Computed values

Crystal	Symmetry	expt.	Method	Result
CeLaSb	I4/mmm	-	r2SCAN	largest site-resolved magnetic moment 1.25 Bohr magnetons; magnetisation μ$_{0M}$ 0.14 T; spin polarization ratio at the Fermi energy (absolute value) 2 %; energy by which FM order is favored over the best competing order 9 meV per magnetic atom
V$_{5}$Cr$_{3}$O$_{16}$	P1	-	r²SCAN+U	largest site-resolved magnetic moment 2.37 Bohr magnetons; magnetisation μ$_{0M}$ 0.53 T; energy by which FM order is favored over the best competing order 4 meV per magnetic atom
CoTcO3	C2/c	-	r2SCAN	largest site-resolved magnetic moment 2.39 Bohr magnetons; magnetisation μ$_{0M}$ 0.00 T
FeCuCl$_{4}$	C222$_{1}$	-	r²SCAN+U+rVV10	largest site-resolved magnetic moment 3.58 Bohr magnetons; magnetisation μ$_{0M}$ 0.00 T; energy by which FM order is favored over the best competing order -2.3 meV per magnetic atom
KCuFeSe2	Cccm	-	r²SCAN+rVV10	largest site-resolved magnetic moment 3.27 Bohr magnetons; magnetisation μ$_{0M}$ 0.00 T; energy by which FM order is favored over the best competing order -28 meV per magnetic atom
LuGdO$_{3}$	R-3	-	r2SCAN	largest site-resolved magnetic moment 6.84 Bohr magnetons; magnetisation μ$_{0M}$ 0.00 T; energy by which FM order is favored over the best competing order -3 meV per magnetic atom
MnWCl7	P42/mmc	-	r²SCAN+U	largest site-resolved magnetic moment 4.41 Bohr magnetons; magnetisation μ$_{0M}$ 0.00 T; energy by which FM order is favored over the best competing order -20 meV per magnetic atom
TcMnI$_{3}$Br$_{3}$	P3	-	r²SCAN+U	largest site-resolved magnetic moment 4.51 Bohr magnetons; magnetisation μ$_{0M}$ 0.00 T; energy by which FM order is favored over the best competing order -13.5 meV per magnetic atom
ZrNiCl$_{6}$	Pnn2	-	r²SCAN+U	largest site-resolved magnetic moment 1.69 Bohr magnetons; magnetisation μ$_{0M}$ 0.00 T; energy by which FM order is favored over the best competing order -1 meV per magnetic atom
MnGd$_{3}$Cl	P3m1	-	PBE	largest site-resolved magnetic moment 7.33 Bohr magnetons; magnetisation μ$_{0M}$ 1.22 T; spin polarization ratio at the Fermi energy (absolute value) 10 %; energy by which FM order is favored over the best competing order -10 meV per magnetic atom
Ga$_{8}$CeRb	I4$_{1}$/amd	-	r2SCAN	largest site-resolved magnetic moment 1.13 Bohr magnetons; spin polarization ratio at the Fermi energy (absolute value) 0.0 %
α-MoCl3	C2/m	-	r²SCAN+rVV10	largest site-resolved magnetic moment 1.94 Bohr magnetons; magnetisation μ$_{0M}$ 0.00 T; energy by which FM order is favored over the best competing order -87.5 meV per magnetic atom
EuLaNaH$_{6}$	P3	-	r2SCAN	largest site-resolved magnetic moment 6.61 Bohr magnetons; magnetisation μ$_{0M}$ 0.68 T; energy by which FM order is favored over the best competing order 3 meV per magnetic atom
NiMgO$_{2}$	R-3m	-	r2SCAN	largest site-resolved magnetic moment 1.64 Bohr magnetons; magnetisation μ$_{0M}$ 0.00 T; energy by which FM order is favored over the best competing order -4 meV per magnetic atom
CrSbO$_{4}$	Cmmm	-	r²SCAN+rVV10	largest site-resolved magnetic moment 2.40 Bohr magnetons; magnetisation μ$_{0M}$ 0.00 T; energy by which FM order is favored over the best competing order -5 meV per magnetic atom
UOTe	P4/nmm	ordered moment 2.7 μB (for U, 78 K)	r2SCAN	largest site-resolved magnetic moment 1.79 Bohr magnetons; magnetisation μ$_{0M}$ 0.38 T; energy by which FM order is favored over the best competing order 6 meV per magnetic atom